Calculated properties

r²SCAN gives the 119Sn Mössbauer spectrum of intermetallic In5SnBi [P4/mmm] a Sn Mössbauer isomer shift with respect to CaSnO3 or SnO2 of 2.83 mm/s, a Sn quadrupole splitting of -0.44 mm/s, a principal EFG component Vzz at the Sn site of 5.35 ×10²¹ V/m² and a Sn-site field-gradient asymmetry parameter of 0.00.

r²SCAN gives TiPdZn [I4mm] a d(log moment)/d(log volume) of 2.30 and a modulus of hydrostatic compression of 147 GPa.

r²SCAN predicts that intermetallic Y2Ir4Ga3Sn [P-4m2] has a number of electrons in occupied 4d states per Y atom of 1.8, a normalized first moment of the occupied Y 4d projected density of states about EF of -2.87 eV, a number of electrons in occupied 5d states per Ir atom of 8.1, a normalized first moment of the occupied Ir 5d projected density of states about EF of -2.72 eV, a number of electrons in occupied 4s states per Ga atom of 1.1 and a normalized first moment of the occupied Ga 4s projected density of states about EF of -7.27 eV.

r²SCAN predicts that GdSnO [P4/nmm] (remark: metallic, and in good metals electrons carry most of the heat) has an electronic contribution to the thermal conductivity (WF law, PBEsol, 300 K) of 28 W/m-K, a Pugh's ratio B/G of 2.19, a longitudinal wave velocity of 3.97 km/s, a sound velocity vT (shear mode) of 2.11 km/s, an average elastic wave velocity vm of 2.36 km/s, a θD of 255 K and a minimum lattice thermal conductivity κ_min of 0.60 W/m-K.